Computed values

Calculations on a free-standing (001) film of 6 cation layers cut from polar orthorhombic (Pca21) Hf0.5Zr0.5O2 (polar axis c, Hf and Zr in alternate planes, 1×2 cell, with 2 × (OH⁻ added on the positive face and H⁺ added on the negative face), doped with 1 Ta for Hf and 1 N for O per 53 Å² cell, dopants in the outermost cation layer at the polarization's positive face) with r2SCAN+rVV10 (remark: not checked against measurements; includes a lasting rearrangement of the host) yield a shortest Ta–N distance of 4.61 Å and a change in bond vectors far from the dopant atoms (mean) of 0.01 Å.